First-principles data

1. RhNbO4 (space group I4_1md, no. 109): r2SCAN formation energy from the elements -2.07 eV atom⁻¹
2. LiAsO3 (space group C2/c, no. 15): r2SCAN+rVV10 formation energy from the elements -1.72 eV atom⁻¹
3. La16Ni7MnIr8O48 (space group P-1, no. 2): r2SCAN+U formation energy from the elements -2.51 eV atom⁻¹
4. V5AlC2 (space group Cmcm, no. 63), nonmagnetic calculation: r2SCAN formation energy from the elements -0.49 eV atom⁻¹
5. ordered AgTe0.5Se1.5 (space group Cc, no. 9): r2SCAN+rVV10 formation energy from the elements -0.08 eV atom⁻¹
6. Cu8Hg4TcSi3Te8Se8 (space group C2): r2SCAN+rVV10 formation energy from the elements -0.18 eV atom⁻¹
7. LiNbWO6 (space group P-421m): HSE06 formation energy from the elements -2.41 eV atom⁻¹
8. MgAl2As2 (space group R-3m, no. 166): r2SCAN formation energy from the elements -0.47 eV atom⁻¹
9. RuIr4 (space group I4/m, no. 87): r2SCAN formation energy from the elements -0.03 eV atom⁻¹
10. Y3TaO4Br6 (space group P6_3/m, no. 176), nonmagnetic calculation: r2SCAN+rVV10 formation energy from the elements -2.72 eV atom⁻¹
11. Cs2AuBr5 (space group P4/mmm): r2SCAN+rVV10 formation energy from the elements -1.14 eV atom⁻¹
12. La5Ga (space group C2/m, no. 12): r2SCAN formation energy from the elements -0.20 eV atom⁻¹